At the binary-encounter-Bethe (BEB) theory on G0W0 levels//ωB97X-D3(BJ) level, gaseous W(CO)5(N2) (name: pentacarbonyl(dinitrogen)tungsten) (remark: not checked against measurements) shows a peak electron-impact total ionization cross section (TICS) of 24.0 Å² and a position of the maximum in the electron ionisation cross-section of 86 eV.

At the rev-vdW-DF2 level, the elementary step Rh(CH2CHCH2)(CO)2* → Rh(CH2CCH2)(CO)2* + H* on the Cl-precovered (7.6 per nm²) Si-terminated RhSi(011) surface of MnP type, axes b < a < c (cell cross-section 1.58 nm^2) (remark: the layer rearranges into a higher form than its reference, and a lower one may exist; the barrier may be too low, as DFT didn't follow the whole path) shows a C-H bond length in the transition state (breaking bond) of 1.44 Å, a magnitude of the TS imaginary frequency with the slab atoms held fixed of 807 cm^-1, a net Bader charge of the adsorbate at the transition state of -0.74 e and a zero-point energy contribution to the forward activation barrier of -0.21 eV.

According to r2SCAN meta-GGA, migration of the Pt interstitial in Ta2AlC (P63/mmc, no. 194) (remark: not checked against measurements) has an in-plane migration barrier, (001) plane of 0.64 eV, an upper bound on the barrier to 3D long-range migration, Em of 11.20 eV and a solution energy at the highest saddle point, relative to bulk Pt of 0.43 eV.

At the LAK on r2SCAN geometries level, GaSb (F-43m) at 6.25% Ge occupancy of the Ga site (1.1×10²¹ Ge atoms per cm³) (periodic dopant array, charge state q = 0, cell fixed to the undoped r2SCAN+rVV10 lattice, no SOC) (remark: not checked against measurements) shows an EF − EC (rigid-band approximation, undoped host at the same electron concentration) of 0.571 eV and a rigid-band DOS at EF of the host at the same n-type carrier concentration of 6.7e+21 per eV per cm³.

At the r2SCAN meta-GGA level, Ir on C's site in 4H-SiC (P63mc) (4H polytype, quasi-cubic (k) C site, charge -1, Ir relaxed off the site) shows a d(Ir–Si) for the 3 closest Si neighboring Ir or its starting site of 2.22 Å, an Ir–Si bond-stretching force constant k (3 closest Si among the neighbours of Ir and of its original site) of 15.4 eV/Å², an interatomic distance between Ir and the 4th nearest of the silicon atoms neighboring it or its starting position of 2.27 Å and an Ir–Si stretching force constant for the 4th nearest Si among the neighbors of Ir and of its initial site of 14.6 eV/Å².

According to r2SCAN+rVV10, (Sr + Ta)-doped rutile TiO2 (16-f.u. cell, Ti sites substituted with 1 Sr and 2 Ta) (most stable ordering identified (P1), optimized at zero stress, undistorted rutile axes labeled so that a ≤ b) (remark: not checked against measurements; the rutile cell can't hold a distortion that may lower it) has an a-axis lattice constant of 4.646 Å, a b lattice parameter of 4.649 Å, a unit-cell edge length c of 3.025 Å, a volume per f.u. of 32.66 Å3 and a max(abs(α − 90°), abs(β − 90°), abs(γ − 90°)) of 0.6 °.

At the PW6B95-D3(BJ) on a saddle from the learned potential OrbMol-v2 level, the gas-phase protolysis NbH3Cp2 + HCl → NbH3CpCl + CpH (remark: not checked against measurements; DFT didn't confirm this saddle) shows an electronic energy of the singlet transition state relative to the separated reactants of 161.2 kJ mol⁻¹.

At the RPBE//rev-vdW-DF2 level, Mo(CH2CHCHCH2)3 adsorbed on Mo(110) precovered with 11.4 O per nm² (1.75 nm² cell) (remark: the same calculation in rev-vdW-DF2 missed its lab check on clean surfaces; an adsorbed state may be short-lived; the layer has a lower arrangement that the search missed; it binds differently on the clean surface) shows a ΔΔE_ads vs. clean surface (positive = weaker binding) of 3.28 eV.

At the r2SCAN-D4//ωB97X-D3(BJ) level, gaseous Mo((CH3)3CNH)Br3 (remark: the singlet is spin-contaminated, so the true gap may be twice this) shows a relative energy of the singlet (triplet taken as zero) of 36.2 kJ mol⁻¹.

At the r2SCAN-D4//ωB97X-D3(BJ) level, the vapor-phase reaction of the amidinate Rh(Me-amd)(CO) with HI yielding RhH(Me-amd)I(CO) (Me-amd: N,N'-dimethylacetamidinate) (remark: the same calculation in ωB97M-V missed its lab check on transition metals' reaction enthalpies) shows a H(products) − H(reactants) at 298 K of -198.1 kJ mol⁻¹.

At the PBE0-D3(BJ)/SMD//B3LYP-D4 level, the aqueous cleavage of the Zn-O bond of Zn(OH)(H2O)2-OZn(OH)(H2O)2 (a cluster model of an oxide of In, Ga, Zn or Sn, such as IGZO or ITO) by acid hydrolysis with H3O⁺ (3 further explicit waters, etchant at 1 mol/L, hydrolysis) (remark: this method missed its lab check; the metal has fewer neighbors than in many solids, so may react far more easily than its film; the metal may hold too few waters; ωB97M-V's barriers on metals are below measured ones; forms with a further bridge, which can be much lower, were left out) shows a largest free energy barrier at 25 °C measured from the reactants or any preceding minimum of 36.3 kJ mol⁻¹ and a log10 of the Eyring rate constant per bond (s⁻¹) at 25 °C and 1 M etchant of 6.4.

At the r2SCAN meta-GGA level, the (10-11) surface of Y (P63/mmc) (16.7 Å slab, relaxed in the 1×1 cell, cut between atomic planes 2.32 Å apart, for the outermost Y atom) (remark: a lower, probably false magnetic state was set aside) shows a z − z_bulk (z along the outward surface normal) of -0.15 Å, a magnitude of the lateral shift from the unrelaxed bulk position of 0.01 Å and a shortest Y-Y interatomic distance of 3.408 Å.

At the HSE06 hybrid DFT level, Be on the Al site in wurtzite aluminum nitride (charge 0, spin 1/2, about C3v symmetry, nucleus: Al with 4 N at 1.87 to 1.90 Å, 1.89 Å from the atom with the most spin, mean of 3 alike) (remark: the isotropic part lacks core polarization) shows an aluminum-27 A-tensor principal value closest to zero of -25.2 MHz, a principal ²⁷Al hyperfine coupling of second-largest magnitude of -28.0 MHz and a largest-magnitude principal component of A(²⁷Al) of -28.7 MHz.

At the one-shot HSE06 on r2SCAN+rVV10 orbitals and geometries level, an unsupported (101) nanosheet comprising 6 cationic layers of t-ZrO2 (P42/nmc) (indexed using lattice constants 3.6 × 3.6 × 5.2 Å, uncoated, 1 V_O and 1 Zr-site Ca per lateral cell of 45 Å², dopants confined to the second cation plane from the top) (remark: not checked against measurements) shows a solution energy per Ca, taking up rock-salt CaO and giving off monoclinic ZrO2 of -0.875 eV per Ca.

At the HSE06 hybrid DFT level, a Si atom (bonded to 4 O at 1.60 to 1.62 Å; bonded to the added O; 0.3 Å into the Si from the interface) at interstitial O (charge 0; 0.1 Å into the Si from the interface) in a stack of compressively strained SiO2/Si(001) (1.5% biaxial) (remark: one small model of the interface) shows a q_IAO(Si) in the ground state of 1.80 e.

At the r2SCAN meta-GGA level, Mo2C (dimolybdenum carbide) (Pbcn, no. 60) (ζ-Fe2N-type structure (a < c < b), uniaxial tension along [001], other stresses relaxed) (remark: past the first instability in r2SCAN) shows a transverse strain ε_[100] under an applied tensile strain of 15% of -4.3 %, a transverse strain ε_[100] under an applied tensile strain of 17.5% of -4.9 %, a transverse strain ε_[100] under an applied tensile strain of 20% of -5.8 %, a transverse strain ε_[100] under an applied tensile strain of 22.5% of -6.6 %, a transverse strain ε_[100] under an applied tensile strain of 25% of -7.6 % and a transverse strain ε_[100] under an applied tensile strain of 27.5% of -8.7 %.

At the binary-encounter-Bethe (BEB) theory on G0W0 levels//ωB97X-D3(BJ) level, gaseous AsCl2(OEt) (name: dichloro(ethoxy)arsine) (remark: this method missed its lab check) shows a peak electron-impact total ionization cross section (TICS) of 17.8 Å².

According to binary-encounter-Bethe (BEB) theory on G0W0 levels//ωB97X-D3(BJ), gaseous Si(OtBu) (name: (tert-butoxo)silicon) (remark: this method missed its lab check) has a peak electron-impact total ionization cross section (TICS) of 16.9 Å².

According to r2SCAN+rVV10, the band of the Si-O stretch of OH bonded to Si (mixed with the motion of the slab's own bonds; the lower in wavenumber of 2 such; 2 modes per cell) at the reacting site after the step O-H* + SiH3(NiPr2) → O-SiH3* + HNiPr2 on a-SiO2 with 4.1 surface OH sites per nm² (supercell cross-section 1.5 nm²) (remark: such values missed their lab check in r2SCAN+rVV10; one small patch, and a learned potential made the glass; the product may have lower forms) has a lowest harmonic frequency in the band of 925 cm^-1 and a harmonic wavenumber of the highest mode in the band of 954 cm^-1.

At the PBEsol ΔSCF on r2SCAN+rVV10 geometries level, a C atom (bonded to O and 2 C, and to Co of the surface) of intact adsorbed acetone on bare Co(0001) (coverage 1.19 per nm²) (remark: not checked against measurements) shows a core-level C 1s binding-energy shift (relative to C bonded to O and 2 C in gaseous acetone, after adding the adsorbate-free surface's work function) of -3.36 eV.

According to r2SCAN+rVV10//rev-vdW-DF2, the reaction Rh(acac)(cod)* → Rh(CH3C(O)CHC(CH2)O)(cod)* + H* on Rh(211) precovered with 5.6 Al per nm² (1.78 nm² cell, acac: acetylacetonate, cod: 1,5-cyclooctadiene) (remark: the same calculation in rev-vdW-DF2 missed its lab check on clean surfaces' barriers; the clean surface was searched harder than the layer; the slab's lower magnetic state isn't used) has a ΔETS relative to the clean surface (gas-phase reference for both) of 0.69 eV.

At the r2SCAN+rVV10 level, the β-Si3N4(0001) surface with OH and NH densities of 6.0 and 6.0 per nm², after 4.0 HCl per nm² were adsorbed (1.50 nm^2 surface supercell) (remark: a rebuilt layer, which a real surface needn't reach; the starting surface has a lower form) shows a mean net Bader charge before modification, lifted surface Si atoms bonded to 2 added Cl atoms of 3.25 e and a final mean Bader charge on lifted surface Si with 2 bonds to added Cl of 3.21 e.

According to r2SCAN-D4/SMD//B3LYP-D4, the aqueous cleavage of the Si-Si bond of SiH3-SiH3 (a cluster model of silicon) by water (no added explicit waters, c(etchant) = 1 mol dm⁻³, adduct-free direct pathway) (remark: this method missed its lab check; the change with temperature is unreliable) has a base-10 logarithm of the per-bond Eyring rate (s⁻¹) in neat water at 80 °C of -13.5 and a base-10 logarithm of the per-bond Eyring rate (s⁻¹) in neat water at 160 °C of -9.3.

At the binary-encounter-Bethe (BEB) theory on G0W0 levels//ωB97X-D3(BJ) level, gaseous C2F2 (name: difluoroacetylene) (remark: not checked against measurements) shows a total EI cross section (12 eV) of 0.0863 Å², a total EI cross section (15 eV) of 0.524 Å², a total EI cross section (20 eV) of 1.27 Å², a total EI cross section (30 eV) of 2.95 Å², a total EI cross section (50 eV) of 4.75 Å² and a total EI cross section (70 eV) of 5.44 Å².

According to harmonic transition-state theory on optB88-vdW//rev-vdW-DF2, the loss of one H atom from adsorbed CH3CH2I to the Ru(0001) surface, leaving CH3CHI* and H*, at an oxygen precoverage of 9.8 atoms per nm² (cell cross-section 1.02 nm^2) (remark: the same calculation in rev-vdW-DF2 missed its lab check on clean surfaces' barriers; the layer rearranges into a higher form than its reference, and a lower one may exist) has a log10 k_fwd (s⁻¹) at 200 °C of -2.1, a log10 k_fwd (s⁻¹) at 300 °C of 0.4, a log10 k_fwd (s⁻¹) at 400 °C of 2.1 and a log10(k_rev/s⁻¹) at 300 °C, per site at unit coverages of 6.6.

At the HSE06 hybrid DFT level, an O vacancy near the interface of SiO2 on the polar faces of Al0.25Ga0.75N (2.7 Å into the amorphous SiO2 from interface 2, the N face, (000-1), of Al0.25Ga0.75N against SiO2, at a site bonded to 2 Si) (remark: one site in one model; shallow levels aren't counted; includes a wider rearrangement of the stack) shows a thermodynamically stable charge state for EF at the Al0.25Ga0.75N valence band maximum of 2 e and a q(EF = E_CBM), Al0.25Ga0.75N of 0.00 e.

At the ωB97M-V//ωB97X-D3(BJ) level, the gas-phase conversion of MoCl2I2 to MoClI3 via protonolysis by HI with release of HCl (remark: this method missed its lab check on transition metals' reaction enthalpies) shows a H(products) − H(reactants) at 298 K of -3.5 kJ mol⁻¹, a molar Gibbs energy change on reaction at 100 °C and a pressure of 1 bar of 0.3 kJ mol⁻¹, a molar Gibbs energy change on reaction at 200 °C and a pressure of 1 bar of 1.5 kJ mol⁻¹, a molar Gibbs energy change on reaction at 300 °C and a pressure of 1 bar of 2.8 kJ mol⁻¹ and a molar Gibbs energy change on reaction at 400 °C and a pressure of 1 bar of 4.1 kJ mol⁻¹.

According to ωB97M-V/SMD//B3LYP-D4, breaking of the Ge-H bond of GeH3-H by OH⁻ ions accompanied by N(CH3)4⁺ in aqueous solution (3 additional explicit water molecules, 1 M preassociated etchant, associative pathway) (remark: this method missed its lab check; no saddle was found, so a constrained structure stands in for it) has a relative free energy of TS2 at 25 °C (Ge-H cleavage, separated reactants taken as zero) of 112.4 kJ mol⁻¹.

According to ωB97M-V/C-PCM//B3LYP-D4, Ti–O bond cleavage in Ti(OH)3-OTi(OH)3 (TiO2 cluster model) by HF2⁻ and NH4⁺ in aqueous solution (route starting with metal binding of the new group, in 1 M pre-associated etchant with 3 extra explicit solvent waters) (remark: this method missed its lab check; includes the metal's uptake of water; the metal may hold too few waters; forms with a further bridge, which can be much lower, were left out) has a ΔG of the reactant complex vs. separated reactants (25 °C) of -3.5 kJ mol⁻¹, a ΔG‡(TS1) vs. separated reactants (Ti–F formation + H transfer, 25 °C) of 0.0 kJ mol⁻¹, a relative free energy ΔG of IM1 at 25 °C (bond still intact, new ligand other than water at the metal centre, separated reactants taken as zero) of -40.5 kJ mol⁻¹, a relative free energy of TS2 at 25 °C (Ti-F bond formation, separated reactants taken as zero) of -24.1 kJ mol⁻¹, a ΔG(separated reactants → Int2) at 25 °C, with the bond still intact and a new ligand other than water on the metal of -79.0 kJ mol⁻¹ and a Gibbs free energy of TS3 (H transfer) relative to the separated reactants at 25 °C of -5.5 kJ mol⁻¹.

At the rev-vdW-DF2 level, the reaction AlH(Cp)* → AlH* + (Cp)* on Al/Ru-terminated RuAl(110) (remark: this method missed its lab check; an adsorbate's ring lies on the surface, and has nearly left its metal) shows a forward activation barrier from the adsorbed reactant of 0.48 eV.

According to HSE06 hybrid DFT, a K interstitial defect in In3AlAs4 (P-43m, no. 215) (ordered alloy, chemical potentials referenced to the elemental phases) (remark: a lower state may be missing; not checked against measurements) has a defect formation energy with EF halfway between the VBM and CBM of 1.29 eV, an equilibrium charge state for a mid-gap Fermi level of 1 e and a formation energy (charge +1, Fermi level at VBM) of 0.77 eV.

At the r2SCAN meta-GGA level, an Hf atom occupying an Ti site in amorphous Ru50Ti50 (arithmetic mean over sites) (remark: a learned potential made the glass) shows an electrons lost by Hf according to Bader charge analysis of 1.35 e, a volume enclosed by the zero-flux surfaces around Hf of 13.3 Å3, an atomic magnetic moment of Hf of 0 Bohr magnetons and a distance from Hf to its nearest neighbor of 2.57 Å.